Computed values

| Formula | Case | Functional | Effective coordination number of H | Average length of bonds to H [Å] |
|---|---|---|---|---|
| tetragonal (P42/nmc) HfO2 with La on 3.12% of the cation sites and H on 1.56% of the anion sites | stress-free, one quasi-random Hf31LaO63H cell | r²SCAN+rVV10 | 2.7 | 2.103 |